Simulation summary

Task: estimate the r2SCAN result for Ca2Ni4GaSi3 (space group P4mm).
Answer: mass per unit volume 5.02 g/cm^3, energy relative to competing phases 11 meV per atom, crystal binding energy relative to isolated atoms 4.56 eV atom⁻¹ and DOS at E_F 0.57 per eV per atom

Task: estimate the r2SCANh result for hafnium tungstate (space group P2/c).
Answer: computed E_g^dir 4.79 eV, computed fundamental gap including spin–orbit effects 4.63 eV, mass per unit volume 8.14 g/cm^3 and energy relative to competing phases 53 meV per atom

Q: What does r2SCAN give for CuCr4VS8 (space group Cm)?
A: The mass per unit volume is 4.03 g/cm^3 and the crystal binding energy relative to isolated atoms is 4.29 eV atom⁻¹.

Task: estimate the HSE06 result for sodium tetrathiotantalate (space group I-43m).
Answer: computed bandgap energy 3.14 eV

Q: What does PBE give for KMnO4 (space group P-4)?
A: The mass per unit volume is 2.44 g/cm^3, the energy relative to competing phases is 10 meV per atom and the crystal binding energy relative to isolated atoms is 4.42 eV atom⁻¹.
In the lab, KMnO4 (Pnma) shows a cohesive energy of 2203.8 kJ/mol (enthalpy of atomisation at 298 K). In the lab, KMnO4 (phase not stated) shows a density of 2.703 g/cm³ (orthorhombic crystals).

Q: What does HSE06 give for Na8La2O4(O2)3 (space group R3m)?
A: The computed E_g^dir is 4.08 eV.

Q: What does r2SCAN give for lithium scandate (space group I41/amd)?
A: The shear modulus μ is 87.3 GPa and the Young's modulus is 214 GPa.

Task: estimate the r2SCAN result for BaCaAlNbO6 (space group F-43m).
Answer: E_form -3.21 eV atom⁻¹